According to r2SCAN, ZrPd4Pt3 (Immm) has an occupation n_4d per Zr atom of 2.8, a DOS-weighted average of E − EF over occupied Zr 4d states of -3.58 eV, an occupation n_4d per Pd atom of 9.3, a DOS-weighted average of E − EF over occupied Pd 4d states of -2.64 eV, an occupation n_5d per Pt atom of 9.0 and a DOS-weighted average of E − EF over occupied Pt 5d states of -3.33 eV.

According to r2SCAN, MgPd3Au12 (P4/mmm) has an occupation n_4d per Pd atom of 9.5, a DOS-weighted average of E − EF over occupied Pd 4d states of -2.04 eV, an occupation n_5d per Au atom of 9.8 and a DOS-weighted average of E − EF over occupied Au 5d states of -4.28 eV.